Relaxed structures from a DFT study of V on Zr's site at the prismatic ⟨a⟩ edge dislocation in Zr (P63/mmc)

They can include metastable forms and reference structures, such as a clean host or a free molecule. Learned potentials proposed many of the starting structures, and made any amorphous part.

The defect in the dipole's cell (VZr647, net moment 1.5 μB), relaxed in PBEsol with the first 420 atoms held:
648
Lattice="42.8226 0 0 1.4974 33.2304 0 0 0 10.2462" pbc="T T T"
Zr 22.397 1.718 0.001
Zr 19.105 1.843 0.001
Zr 42.098 1.768 0.001
Zr 2.595 1.905 0.001
Zr 5.899 1.98 0.001
Zr 9.207 1.999 0
Zr 12.515 1.992 0
Zr 15.815 1.95 0.001
Zr 27.325 4.314 0.002
Zr 37.131 4.336 0.002
Zr 24.057 4.397 0.002
Zr 40.414 4.427 0.001
Zr 20.778 4.509 0.001
Zr 0.894 4.551 0.001
Zr 17.471 4.646 0.001
Zr 4.231 4.682 0.001
Zr 7.544 4.727 0
Zr 10.853 4.735 0
Zr 14.162 4.714 0.001
Zr 28.981 7.032 0.002
Zr 32.212 7.011 0.002
Zr 35.45 7.041 0.002
Zr 25.745 7.098 0.002
Zr 38.702 7.116 0.001
Zr 22.488 7.199 0.002
Zr 41.988 7.227 0.001
Zr 19.185 7.325 0.002
Zr 2.51 7.369 0
Zr 5.886 7.537 -0.001
Zr 15.815 7.493 0.002
Zr 9.193 7.571 0
Zr 12.492 7.559 0
Zr 27.467 9.833 0.002
Zr 30.615 9.784 0.002
Zr 33.768 9.786 0.002
Zr 36.917 9.84 0.002
Zr 24.33 9.92 0.002
Zr 40.05 9.937 0.001
Zr 21.213 10.041 0.002
Zr 43.151 10.082 0
Zr 18.153 10.219 0.001
Zr 3.355 10.304 0
Zr 6.324 10.525 0
Zr 15.158 10.459 0
Zr 9.267 10.57 -0.001
Zr 12.204 10.558 0.001
Zr 29.077 12.608 0.002
Zr 32.178 12.577 0.002
Zr 35.278 12.61 0.002
Zr 25.98 12.685 0.002
Zr 38.373 12.695 0.002
Zr 22.896 12.801 0.002
Zr 41.447 12.831 0.001
Zr 1.659 13.036 0
Zr 19.847 12.976 0.001
Zr 4.687 13.236 0
Zr 16.818 13.181 0.001
Zr 7.727 13.33 0
Zr 10.751 13.344 0
Zr 13.777 13.309 0.001
Zr 24.507 15.57 0.001
Zr 21.46 15.733 0.001
Zr 42.86 15.772 0.001
Zr 18.414 15.911 0.001
Zr 3.085 15.954 0
Zr 15.351 16.044 0
Zr 6.154 16.076 0
Zr 9.221 16.135 0
Zr 12.281 16.124 0
Zr 23.054 18.491 0.001
Zr 19.999 18.65 0.001
Zr 4.565 18.797 0
Zr 16.923 18.771 0
Zr 7.654 18.88 0
Zr 10.747 18.906 0
Zr 13.839 18.861 0
Zr 21.606 21.376 0
Zr 2.952 21.513 0.001
Zr 18.519 21.497 0
Zr 6.061 21.604 0
Zr 12.302 21.647 0
Zr 15.416 21.59 0
Zr 9.18 21.653 0
Zr 20.145 24.205 0
Zr 4.434 24.31 0.001
Zr 17.028 24.303 0
Zr 7.579 24.374 0
Zr 10.735 24.395 0
Zr 13.888 24.37 0
Zr 18.805 26.991 0
Zr 5.873 27.066 0.001
Zr 9.109 27.109 0
Zr 12.341 27.111 0
Zr 15.57 27.069 0
Zr 20.538 29.638 0
Zr 4.163 29.723 0.001
Zr 17.263 29.738 0
Zr 7.441 29.791 0
Zr 10.717 29.817 0
Zr 13.992 29.8 0
Zr 22.217 32.285 0.001
Zr 2.478 32.367 0.001
Zr 18.929 32.405 0.001
Zr 5.774 32.464 0.001
Zr 9.064 32.509 0
Zr 12.359 32.514 0
Zr 15.648 32.483 0.001
Zr 20.722 0.927 2.562
Zr 0.959 1.019 2.562
Zr 17.437 1.04 2.562
Zr 4.252 1.104 2.562
Zr 7.548 1.144 2.562
Zr 10.858 1.146 2.562
Zr 14.158 1.115 2.562
Zr 25.674 3.481 2.563
Zr 38.778 3.525 2.563
Zr 22.4 3.577 2.563
Zr 42.074 3.641 2.563
Zr 19.111 3.702 2.562
Zr 2.565 3.772 2.562
Zr 5.868 3.815 2.562
Zr 9.192 3.811 2.562
Zr 12.52 3.81 2.562
Zr 15.829 3.793 2.562
Zr 30.59 6.118 2.563
Zr 33.822 6.127 2.563
Zr 24.126 6.227 2.563
Zr 27.36 6.154 2.563
Zr 37.06 6.177 2.563
Zr 20.871 6.325 2.563
Zr 40.314 6.259 2.563
Zr 0.78 6.364 2.562
Zr 4.149 6.444 2.561
Zr 7.514 6.436 2.561
Zr 10.855 6.436 2.562
Zr 14.204 6.439 2.563
Zr 17.565 6.43 2.563
Zr 32.183 8.837 2.564
Zr 25.886 8.916 2.563
Zr 29.029 8.854 2.564
Zr 35.339 8.866 2.564
Zr 38.481 8.937 2.563
Zr 22.765 9.011 2.563
Zr 41.598 9.038 2.562
Zr 19.672 9.122 2.563
Zr 1.852 9.156 2.561
Zr 7.788 9.242 2.561
Zr 10.742 9.245 2.56
Zr 13.693 9.245 2.559
Zr 4.849 9.253 2.56
Zr 16.643 9.253 2.563
Zr 27.494 11.63 2.563
Zr 30.61 11.58 2.564
Zr 33.733 11.583 2.563
Zr 36.851 11.641 2.563
Zr 24.39 11.719 2.563
Zr 39.957 11.738 2.563
Zr 21.299 11.835 2.563
Zr 43.042 11.869 2.562
Zr 3.256 12.031 2.561
Zr 18.245 11.991 2.562
Zr 6.252 12.135 2.561
Zr 9.245 12.12 2.561
Zr 12.247 12.128 2.562
Zr 15.234 12.129 2.562
Zr 25.983 14.445 2.563
Zr 22.905 14.56 2.562
Zr 41.419 14.58 2.563
Zr 19.847 14.716 2.562
Zr 1.649 14.751 2.562
Zr 4.686 14.91 2.562
Zr 16.806 14.877 2.562
Zr 7.721 14.977 2.562
Zr 10.741 14.984 2.562
Zr 13.764 14.97 2.562
Zr 21.44 17.472 2.562
Zr 18.396 17.64 2.562
Zr 3.083 17.668 2.562
Zr 6.146 17.778 2.561
Zr 9.209 17.829 2.561
Zr 12.265 17.821 2.561
Zr 15.333 17.754 2.562
Zr 20.008 20.408 2.561
Zr 16.929 20.532 2.562
Zr 4.534 20.555 2.562
Zr 7.631 20.631 2.562
Zr 13.832 20.615 2.561
Zr 10.731 20.654 2.562
Zr 18.584 23.295 2.561
Zr 6 23.404 2.562
Zr 12.303 23.443 2.561
Zr 15.45 23.387 2.561
Zr 9.15 23.45 2.561
Zr 20.449 26.014 2.561
Zr 4.234 26.131 2.562
Zr 17.187 26.119 2.561
Zr 7.483 26.199 2.562
Zr 10.718 26.221 2.562
Zr 13.95 26.192 2.561
Zr 18.88 28.819 2.561
Zr 5.808 28.908 2.562
Zr 15.611 28.906 2.561
Zr 9.079 28.956 2.562
Zr 12.346 28.957 2.561
Zr 20.542 31.496 2.562
Zr 4.143 31.59 2.562
Zr 17.265 31.596 2.562
Zr 7.425 31.656 2.562
Zr 10.708 31.683 2.562
Zr 13.991 31.662 2.562
Zr 22.397 1.718 5.124
Zr 19.105 1.843 5.124
Zr 42.098 1.768 5.124
Zr 2.595 1.905 5.124
Zr 5.899 1.98 5.124
Zr 9.207 1.999 5.123
Zr 12.515 1.992 5.123
Zr 15.815 1.95 5.124
Zr 27.325 4.314 5.125
Zr 37.131 4.336 5.125
Zr 24.057 4.397 5.125
Zr 40.414 4.427 5.124
Zr 20.778 4.509 5.124
Zr 0.894 4.551 5.124
Zr 17.471 4.646 5.124
Zr 4.231 4.682 5.124
Zr 7.544 4.728 5.123
Zr 10.853 4.735 5.123
Zr 14.162 4.714 5.124
Zr 28.981 7.032 5.125
Zr 32.212 7.011 5.125
Zr 35.45 7.041 5.125
Zr 25.745 7.098 5.125
Zr 38.702 7.116 5.125
Zr 22.489 7.199 5.125
Zr 41.988 7.227 5.124
Zr 19.185 7.325 5.125
Zr 2.51 7.369 5.123
Zr 5.886 7.537 5.122
Zr 15.815 7.493 5.125
Zr 9.193 7.571 5.123
Zr 12.492 7.559 5.123
Zr 27.467 9.833 5.125
Zr 30.615 9.784 5.125
Zr 33.768 9.786 5.125
Zr 36.917 9.84 5.125
Zr 24.33 9.92 5.125
Zr 40.05 9.937 5.124
Zr 21.213 10.041 5.125
Zr 43.151 10.082 5.123
Zr 18.153 10.219 5.124
Zr 3.355 10.304 5.123
Zr 6.324 10.525 5.123
Zr 15.158 10.459 5.123
Zr 9.267 10.57 5.123
Zr 12.204 10.558 5.124
Zr 29.077 12.608 5.125
Zr 32.178 12.577 5.125
Zr 35.278 12.609 5.125
Zr 25.98 12.685 5.125
Zr 38.373 12.694 5.125
Zr 22.896 12.801 5.125
Zr 41.447 12.831 5.124
Zr 1.659 13.036 5.123
Zr 19.847 12.975 5.125
Zr 4.687 13.236 5.123
Zr 16.818 13.181 5.124
Zr 7.727 13.33 5.123
Zr 10.75 13.344 5.123
Zr 13.776 13.309 5.124
Zr 24.507 15.57 5.124
Zr 21.46 15.733 5.124
Zr 42.86 15.772 5.124
Zr 18.414 15.911 5.124
Zr 3.085 15.954 5.123
Zr 15.351 16.044 5.124
Zr 6.154 16.076 5.123
Zr 9.221 16.135 5.123
Zr 12.281 16.124 5.123
Zr 23.054 18.491 5.124
Zr 19.999 18.65 5.124
Zr 4.565 18.797 5.123
Zr 16.923 18.771 5.124
Zr 7.654 18.88 5.123
Zr 10.747 18.906 5.123
Zr 13.839 18.861 5.123
Zr 21.606 21.376 5.123
Zr 2.952 21.513 5.124
Zr 18.519 21.497 5.123
Zr 6.061 21.604 5.123
Zr 12.302 21.647 5.123
Zr 15.416 21.59 5.123
Zr 9.18 21.653 5.123
Zr 20.145 24.205 5.123
Zr 4.434 24.31 5.124
Zr 17.028 24.303 5.123
Zr 7.579 24.374 5.123
Zr 10.735 24.395 5.123
Zr 13.888 24.37 5.123
Zr 18.805 26.991 5.123
Zr 5.873 27.066 5.124
Zr 9.109 27.109 5.123
Zr 12.341 27.111 5.123
Zr 15.57 27.069 5.123
Zr 20.538 29.638 5.123
Zr 4.163 29.723 5.124
Zr 17.263 29.738 5.123
Zr 7.441 29.791 5.123
Zr 10.717 29.817 5.123
Zr 13.992 29.8 5.123
Zr 22.217 32.285 5.124
Zr 2.478 32.367 5.124
Zr 18.929 32.405 5.124
Zr 5.774 32.464 5.124
Zr 9.064 32.509 5.124
Zr 12.359 32.514 5.123
Zr 15.648 32.483 5.124
Zr 20.722 0.927 7.685
Zr 0.959 1.019 7.685
Zr 17.437 1.04 7.685
Zr 4.252 1.104 7.685
Zr 7.547 1.144 7.685
Zr 10.857 1.146 7.685
Zr 14.158 1.115 7.685
Zr 25.674 3.481 7.686
Zr 38.778 3.526 7.686
Zr 22.4 3.577 7.686
Zr 42.074 3.641 7.686
Zr 19.111 3.702 7.685
Zr 2.565 3.772 7.686
Zr 5.868 3.815 7.685
Zr 9.192 3.811 7.685
Zr 12.52 3.81 7.685
Zr 15.829 3.793 7.685
Zr 30.59 6.118 7.686
Zr 33.822 6.127 7.686
Zr 24.126 6.227 7.686
Zr 27.36 6.154 7.686
Zr 37.06 6.177 7.686
Zr 20.871 6.325 7.686
Zr 40.314 6.259 7.686
Zr 0.78 6.364 7.685
Zr 4.149 6.444 7.684
Zr 7.513 6.436 7.684
Zr 10.855 6.436 7.685
Zr 14.203 6.439 7.686
Zr 17.565 6.43 7.686
Zr 32.183 8.837 7.687
Zr 25.886 8.916 7.686
Zr 29.029 8.854 7.687
Zr 35.339 8.866 7.687
Zr 38.481 8.937 7.686
Zr 22.765 9.011 7.686
Zr 41.598 9.038 7.685
Zr 19.672 9.122 7.686
Zr 1.852 9.156 7.684
Zr 7.788 9.242 7.684
Zr 10.742 9.245 7.683
Zr 13.693 9.245 7.682
Zr 4.849 9.253 7.683
Zr 16.643 9.253 7.686
Zr 27.495 11.63 7.686
Zr 30.61 11.58 7.687
Zr 33.733 11.583 7.687
Zr 36.851 11.641 7.686
Zr 24.39 11.719 7.686
Zr 39.957 11.738 7.686
Zr 21.299 11.835 7.686
Zr 43.042 11.869 7.685
Zr 3.256 12.031 7.684
Zr 18.245 11.991 7.685
Zr 6.252 12.135 7.684
Zr 9.245 12.12 7.684
Zr 12.247 12.129 7.685
Zr 15.234 12.129 7.685
Zr 25.983 14.445 7.686
Zr 22.905 14.56 7.686
Zr 41.419 14.58 7.686
Zr 19.847 14.716 7.685
Zr 1.649 14.751 7.685
Zr 4.686 14.91 7.685
Zr 16.806 14.877 7.685
Zr 7.721 14.977 7.685
Zr 10.741 14.984 7.685
Zr 13.764 14.969 7.685
Zr 21.44 17.472 7.685
Zr 18.396 17.64 7.685
Zr 3.083 17.668 7.685
Zr 6.146 17.778 7.684
Zr 9.209 17.829 7.684
Zr 12.265 17.821 7.684
Zr 15.333 17.754 7.685
Zr 20.008 20.408 7.684
Zr 16.929 20.532 7.684
Zr 4.534 20.555 7.685
Zr 7.631 20.631 7.685
Zr 13.832 20.615 7.684
Zr 10.731 20.654 7.685
Zr 18.584 23.295 7.684
Zr 6 23.404 7.685
Zr 12.303 23.443 7.684
Zr 15.45 23.387 7.684
Zr 9.15 23.45 7.684
Zr 20.449 26.014 7.684
Zr 4.234 26.131 7.685
Zr 17.187 26.119 7.684
Zr 7.483 26.199 7.685
Zr 10.719 26.221 7.684
Zr 13.95 26.192 7.684
Zr 18.88 28.819 7.685
Zr 5.808 28.908 7.685
Zr 15.611 28.906 7.684
Zr 9.079 28.956 7.684
Zr 12.346 28.957 7.685
Zr 20.542 31.496 7.685
Zr 4.143 31.59 7.685
Zr 17.265 31.596 7.685
Zr 7.425 31.656 7.685
Zr 10.708 31.683 7.685
Zr 13.991 31.662 7.685
Zr 32.234 1.55 0
Zr 25.677 1.617 0.002
Zr 28.95 1.562 0.001
Zr 35.518 1.587 0.002
Zr 38.8 1.66 0.002
Zr 30.589 4.271 0.003
Zr 33.857 4.28 0.001
Zr 30.643 15.412 0.001
Zr 33.693 15.406 0.001
Zr 27.571 15.458 0.002
Zr 36.752 15.478 0.002
Zr 39.818 15.591 0.001
Zr 29.129 18.242 0.004
Zr 32.164 18.263 0.006
Zr 35.159 18.274 0.002
Zr 38.207 18.344 0.004
Zr 41.247 18.514 0
Zr 1.484 18.678 0
Zr 24.653 21.221 0.003
Zr 42.679 21.394 0.001
Zr 26.245 23.971 -0.001
Zr 29.174 23.974 0.016
Zr 37.987 23.972 0.006
Zr 23.23 24.097 0.001
Zr 35.052 24.069 0.049
Zr 41.016 24.101 0.004
Zr 1.3 24.212 0.001
Zr 25.422 26.789 0.004
Zr 28.822 26.782 0.006
Zr 38.828 26.777 0.006
Zr 22.076 26.893 0
Zr 42.173 26.882 0.004
Zr 2.627 26.987 0.001
Zr 27.14 29.42 0.005
Zr 37.096 29.423 0.01
Zr 23.841 29.504 0.003
Zr 40.382 29.473 0.004
Zr 43.696 29.613 0.001
Zr 28.799 32.096 -0.001
Zr 32.096 32.083 0.006
Zr 38.696 32.145 0.003
Zr 25.511 32.169 0.002
Zr 41.985 32.231 0.003
Zr 33.638 21.207 0.084
Zr 32.209 26.772 0.053
Zr 27.298 0.73 2.562
Zr 30.583 0.714 2.563
Zr 33.876 0.724 2.563
Zr 24.012 0.807 2.562
Zr 37.165 0.779 2.563
Zr 40.462 0.883 2.563
Zr 28.943 3.424 2.563
Zr 32.221 3.415 2.563
Zr 35.496 3.449 2.563
Zr 32.161 14.325 2.564
Zr 29.071 14.364 2.563
Zr 35.252 14.365 2.564
Zr 38.337 14.462 2.564
Zr 30.625 17.113 2.563
Zr 33.678 17.103 2.563
Zr 27.55 17.167 2.563
Zr 36.738 17.191 2.563
Zr 24.484 17.292 2.562
Zr 39.809 17.315 2.563
Zr 42.856 17.499 2.562
Zr 29.116 19.903 2.562
Zr 32.133 19.916 2.562
Zr 35.153 19.933 2.563
Zr 26.075 20.012 2.562
Zr 38.196 20.043 2.563
Zr 23.05 20.226 2.561
Zr 41.22 20.247 2.563
Zr 1.447 20.433 2.563
Zr 30.669 22.606 2.561
Zr 27.711 22.71 2.563
Zr 36.472 22.705 2.563
Zr 24.742 22.988 2.562
Zr 39.486 22.976 2.564
Zr 33.535 23.089 2.564
Zr 21.695 23.17 2.561
Zr 42.551 23.186 2.563
Zr 2.854 23.314 2.563
Zr 30.576 25.601 2.562
Zr 27.192 25.698 2.561
Zr 36.983 25.671 2.564
Zr 23.779 25.892 2.561
V 33.855 25.891 2.564
Zr 40.447 25.891 2.564
Zr 43.784 26.026 2.563
Zr 28.824 28.493 2.562
Zr 32.13 28.486 2.563
Zr 35.368 28.468 2.563
Zr 38.698 28.539 2.563
Zr 25.492 28.564 2.562
Zr 22.163 28.705 2.562
Zr 42.051 28.704 2.563
Zr 2.528 28.824 2.562
Zr 30.441 31.22 2.563
Zr 33.751 31.228 2.563
Zr 27.14 31.263 2.563
Zr 37.035 31.252 2.563
Zr 40.338 31.337 2.562
Zr 23.84 31.367 2.562
Zr 43.668 31.484 2.562
Zr 33.638 21.206 5.042
Zr 32.234 1.55 5.125
Zr 25.677 1.617 5.123
Zr 28.95 1.562 5.125
Zr 35.518 1.587 5.124
Zr 38.8 1.66 5.124
Zr 30.589 4.271 5.124
Zr 33.857 4.28 5.126
Zr 30.643 15.411 5.125
Zr 33.693 15.406 5.126
Zr 27.571 15.458 5.124
Zr 36.752 15.477 5.126
Zr 39.818 15.591 5.125
Zr 29.129 18.242 5.12
Zr 26.09 18.329 5.126
Zr 32.164 18.263 5.119
Zr 35.159 18.273 5.123
Zr 38.207 18.344 5.122
Zr 41.248 18.514 5.125
Zr 1.484 18.678 5.125
Zr 27.655 21.084 5.133
Zr 30.636 21.074 5.138
Zr 36.62 21.092 5.132
Zr 24.653 21.221 5.121
Zr 39.626 21.229 5.131
Zr 42.679 21.394 5.125
Zr 26.245 23.971 5.125
Zr 29.174 23.974 5.115
Zr 37.988 23.972 5.122
Zr 23.23 24.097 5.123
Zr 35.052 24.069 5.079
Zr 41.016 24.101 5.123
Zr 1.301 24.212 5.125
Zr 25.422 26.789 5.12
Zr 28.823 26.782 5.117
Zr 32.209 26.772 5.073
Zr 35.483 26.824 5.143
Zr 38.828 26.777 5.122
Zr 22.076 26.893 5.124
Zr 42.173 26.882 5.122
Zr 2.627 26.987 5.123
Zr 27.14 29.42 5.12
Zr 30.464 29.403 5.128
Zr 33.777 29.423 5.133
Zr 37.096 29.423 5.116
Zr 23.84 29.504 5.122
Zr 40.382 29.473 5.122
Zr 43.696 29.613 5.124
Zr 28.799 32.096 5.126
Zr 32.096 32.083 5.119
Zr 35.404 32.096 5.13
Zr 38.696 32.145 5.122
Zr 25.511 32.169 5.123
Zr 41.985 32.231 5.122
Zr 32.083 23.978 5.176
Zr 27.292 0.733 7.686
Zr 30.579 0.712 7.686
Zr 33.879 0.733 7.686
Zr 24.01 0.809 7.685
Zr 37.17 0.784 7.686
Zr 40.466 0.885 7.686
Zr 28.943 3.425 7.686
Zr 32.217 3.416 7.686
Zr 35.498 3.451 7.686
Zr 32.157 14.324 7.687
Zr 29.069 14.363 7.686
Zr 35.255 14.364 7.687
Zr 38.339 14.46 7.686
Zr 30.623 17.108 7.686
Zr 33.675 17.104 7.686
Zr 27.553 17.165 7.686
Zr 36.741 17.19 7.686
Zr 24.484 17.292 7.685
Zr 39.807 17.316 7.686
Zr 42.855 17.499 7.685
Zr 29.118 19.897 7.685
Zr 32.164 19.89 7.685
Zr 35.13 19.938 7.686
Zr 26.069 20.018 7.685
Zr 38.186 20.034 7.686
Zr 23.049 20.226 7.685
Zr 41.222 20.249 7.686
Zr 1.448 20.435 7.686
Zr 30.644 22.648 7.685
Zr 27.709 22.743 7.686
Zr 33.587 22.655 7.686
Zr 36.51 22.751 7.686
Zr 24.735 22.98 7.685
Zr 39.499 22.995 7.687
Zr 21.692 23.17 7.684
Zr 42.554 23.189 7.686
Zr 2.856 23.314 7.686
Zr 27.159 25.722 7.684
Zr 30.486 25.668 7.686
Zr 33.783 25.688 7.687
Zr 37.084 25.714 7.687
Zr 23.778 25.892 7.684
Zr 40.466 25.9 7.687
Zr 43.788 26.03 7.686
Zr 28.787 28.509 7.686
Zr 32.102 28.465 7.686
Zr 35.426 28.54 7.686
Zr 25.476 28.571 7.685
Zr 38.717 28.56 7.686
Zr 22.162 28.707 7.685
Zr 42.054 28.707 7.686
Zr 2.531 28.824 7.685
Zr 30.441 31.224 7.686
Zr 33.732 31.239 7.686
Zr 27.129 31.267 7.686
Zr 37.057 31.263 7.686
Zr 40.352 31.346 7.686
Zr 23.834 31.37 7.685
Zr 43.67 31.487 7.686
Zr 26.09 18.329 10.245
Zr 27.655 21.084 10.238
Zr 30.636 21.073 10.231
Zr 36.62 21.092 10.24
Zr 39.626 21.229 10.243
Zr 32.082 23.978 10.199
Zr 35.483 26.824 10.23
Zr 30.464 29.402 10.243
Zr 33.777 29.424 10.239
Zr 35.404 32.096 10.242
